{"compound": "Sr2MgWO6", "space_group": "I4/m", "system": "+1.6% uniaxial strain along [001]", "method": "DFT-PBE", "remark": "doubtful", "orientationally averaged effective hole mass (harmonic average) [m_e]": 2.029}
{"compound": "CdZnSi2O6", "space_group": "R3", "system": "+3% uniaxial strain along [1-100]", "method": "DFT-PBEsol", "remark": "doubtful", "orientationally averaged effective hole mass (harmonic average) [m_e]": 2.098}